Computed values

Crystal	Symmetry	System	Method	Remark	Result
Ta2AuAl	#123	-	PET-OMat-S (machine-learned potential)	-	second-order elastic constant C44 109.3 GPa; Poisson's ratio (Hill) 0.323; v_L (polycrystal) 4.263 km s⁻¹; transverse sound velocity v_t of the polycrystalline aggregate 2.180 km s⁻¹; Debye temperature from elastic constants 282.0 K
Hf2RhAu3	#99	uniaxially strained by +0.5% along [110]	PBEsol	without LO-TO splitting	top zone-centre optical mode 170 cm⁻¹